We ran r2SCAN+rVV10 on Ga₅Dy₃O₁₂ in Ia3̄d, cubic (remark: 4f levels left out) and found that its theoretical band gap is 4.2 eV. We ran PBE+D3 on Ba₆Ge₂₅ clathrate and found that its a is 14.564 Å. Measurements on it find a = 14.563 Å (298 K, XRD). When zinc-blende InP in F4̄3m, cubic is calculated with LDA, the theoretical lowest direct bandgap is 0.58 eV. In experiments on InP (F-43m), the band gap is 1.3 eV (300 K). We ran r2SCAN0 on alpha-AlLiSi₂O₆ and found that its theoretical lowest direct bandgap is 9.06 eV. When 1:2 ordered perovskite Ta₂MgBa₃O₉ is calculated with vdW-DF-cx, the ΔHf is -3.2 eV atom⁻¹. When CoTa2O6 in P42/mnm is calculated with PBE+U, the εs is 35. When it is measured, the static permittivity is 29 (ceramic, at microwave frequency). When Li2SiO3 in Cmc21 (on the r2SCAN structure) is calculated with GLLB-SC, the theoretical band gap is 9.1 eV. We ran LDA on Pr3Ga3Ge2O10S3 in P-62c and found that its atomic volume is 15 Å³ per atom.